First-principles data

tetragonal Ta3Ge2 (space group P4/mbm, No. 127), (100) facet, film 13.6 angstroms in thickness / r2SCAN+SOC / work function 4.41 eV
monoclinic Pd3Ca2Sb2 (space group C2/m, No. 12), (100) facet, film 5.0 angstroms in thickness / PBEsol / work function 3.70 eV
tetragonal Mo5W4Zr (space group P4/mmm, No. 123), (110) facet, film 8.9 angstroms in thickness / r2SCAN / work function 4.60 eV
ScPtCu (space group I4mm), (100) surface, 8.4 Å film / PBEsol / work function 3.87 eV
Ti4InGeN2 (space group P-6m2), (11-20) surface, 4.5 Å film / r2SCAN / work function 3.50 eV
Ir2Sc4Si, (0001)-oriented film, around 15 Å in thickness, indices relative to the ordered structure's axes, outermost Sc exchanged for Ti / HSE06 (remark: doubtful) / work function 3.13 eV
AlMn2Si, (100)-oriented film, around 8 Å in thickness, indices relative to the ordered structure's axes, outermost Al exchanged for Zn / r2SCAN (remark: doubtful) / work function 4.57 eV
InBiTe (space group Pnma), (010) surface, 4.4 Å film / HSE06 / work function 5.03 eV
tetragonal Zr3Te (space group P4/mmm, No. 123), (110) facet, film 10.5 angstroms in thickness / HSE06 / work function 3.72 eV
α-IrLi2O3 (space group C2/m, No. 12), (010) facet, film 4.2 angstroms in thickness / r2SCAN+rVV10 / work function 4.36 eV
tetragonal NiPtFeMo (space group I-4m2, No. 119), (100) facet, film 5.4 angstroms in thickness / r2SCAN / work function 4.67 eV
CaNi2Ga2, (100) film, about 8 Å thick, with Eu for the outermost Ca / HSE06 (remark: doubtful: the cells may be in different spin or electronic states, so their differences needn't come from the stated change) / work function 3.71 eV
Zn2AuZr, (110)-oriented film, thickness ≈ 9 Å, Cd substituted for the outermost Zn / HSE06 / work function 3.97 eV
RuCo2Ni2Al5 (space group Cm), (11-20) surface, 8.1 Å film / r2SCAN / work function 4.86 eV
tetragonal In2CuAu6 (space group P4_2/mnm, No. 136), (001) facet, film 8.0 angstroms in thickness / HSE06 / work function 4.47 eV
tetragonal Cr8V (space group I4/mmm, No. 139), (100) facet, film 12.7 angstroms in thickness / r2SCAN+rVV10 (remark: doubtful: a missing or small moment may come from starting with too little spin, or none) / work function 4.43 eV
tetragonal Fe2YBSi (space group I4mm, No. 107), (100) facet, film 5.6 angstroms in thickness / PBEsol / work function 3.91 eV
α-NiS, (10-10) facet, film 11.8 angstroms in thickness / r2SCAN / work function 5.50 eV
tetragonal NiNbSi2 (space group P4/nmm, No. 129), (100) facet, film 8.9 angstroms in thickness / PBEsol / work function 4.63 eV
monoclinic InAgRbCl6 (space group C2, No. 5), (100) facet, film 10.4 angstroms in thickness / LDA / work function 6.45 eV
monoclinic Sn2AgNi3Sb (space group Cm, No. 8), (010) facet, film 6.2 angstroms in thickness / LDA / work function 4.63 eV
monoclinic IrTi2Ge2 (space group C2/m, No. 12), (001) facet, film 8.4 angstroms in thickness / HISS / work function 4.04 eV
trigonal Nb2ZrHfN4 (space group P3m1, No. 156), (11-20) facet, film 6.1 angstroms in thickness / r2SCAN / work function 3.86 eV
Sn2CuSr, (001)-oriented film, thickness ≈ 9 Å, Pb substituted for the outermost Sn / PBEsol+D3(BJ) / work function 3.85 eV